DFT results

polar o-phase (Pca21) HfO2 (001) film with 6 layers of metal ions and vacuum on both sides, polar axis ∥ c, per 1×2 cell of 52 Å²: 2 OH⁻ on the positive face, 2 H⁺ on the negative face, 2 Sc-for-Hf substitutions, 1 O vacancy, with Sc in the surface cation layer at the negative end of the polarization by r2SCAN+rVV10 (remark: not checked against measurements) => mean effective coordination number of Sc 4.85, mean bond length of Sc 2.061 Å, mean Bader charge of Sc 2.08 e, shortest distance from Sc to Sc 3.72 Å, shortest distance from Sc to O vacancy 2.28 Å, mean change in the bond vectors far from the dopants 0.01 Å